[PBEsol] Sn3MgO4 [P4mm, No. 99]: harmonic average of the effective mass of holes over crystal directions = 0.935 m_0
[PBEsol] TiPbSr2O6 [P4mm, No. 99], +1% [100] uniaxial strain (remark: doubtful): harmonic average of the effective mass of holes over crystal directions = 1.436 m_0
[rev-vdW-DF2] Sn2CdGeO4 [Cm, No. 8]: harmonic average of the effective mass of holes over crystal directions = 1.647 m_0
[PBE] TiSnSi2O8 [P3]: harmonic average of the effective mass of holes over crystal directions = 1.587 m_0